MgY2Li (P4mm, tetragonal) | PBEsol | room-temperature resistivity 97.6 μΩ·cm
ordered Sc2In0.5Al0.5 (P-6m2, hexagonal) | BEEF-vdW | lowest zone-center optical phonon frequency (negative if imaginary) 71.57 cm⁻¹